Calculated properties

MgSc2Mn (space group P4/mmm, No. 123) was studied in MACE-MPA-0 (machine-learned potential), where its lowest optical-branch frequency at the BZ center (negative for an imaginary mode) equals 118.7 cm^-1.

Within r²SCAN, a neutral missing Si atom (VSi) (site 4 of 4) in Co5Ni3Si4 (space group Pm, No. 6) (24-site supercell) is found to have a DOS within ~0.4 eV of EF of 0.592 states/eV per atom, a spin polarization around the Fermi energy of -38.99 %, a cell spin magnetic moment of 11.02 μB and a maximum site-projected spin moment of 1.419 μB.

Within HSE06, Ga2AlN2As (space group P3m1, No. 156) is found to have a formation energy of -0.41 eV per atom.

Within r²SCAN, potassium manganese trichloride (space group I4/mcm, No. 140) is found to have a calculated max. energy gap near EF of 3.674 eV and a calculated ε(lowest unoccupied) − ε(highest occupied) of 3.674 eV.